First-principles data

* scheelite-type LaAsO4: r2SCANh static dielectric constant 14
* defect chalcopyrite Ga2CdTe4 in I-4: HSEsol static dielectric constant 11
* Gd5Y3O12 in I212121: r2SCAN, with HSE06's ε∞ static dielectric constant 13
* monoclinic La2SiO5: r²SCAN static dielectric constant 15